{"formula": "one Ir adatom at the triangular-microfaceted B step of the Au(111) surface", "xc": "transition-state theory on PBEsol with r2SCAN+rVV10's prefactor", "remark": "the same calculation in r2SCAN+rVV10 missed its lab check on barriers; the adatom is metastable, as it's lower once it enters or rearranges the surface; functionals disagree on its spin; the prefactor is assumed, and may be tenfold off; only a scale, as the barrier is under 3 kT", "push-out rate per path for descending the step at 25 °C [s⁻¹]": 2.8e+11, "push-out rate per path for descending the step at 100 °C [s⁻¹]": 4.1e+11, "push-out rate per path for descending the step at 250 °C [s⁻¹]": 6.6e+11, "push-out rate per path for descending the step at 400 °C [s⁻¹]": 8.5e+11}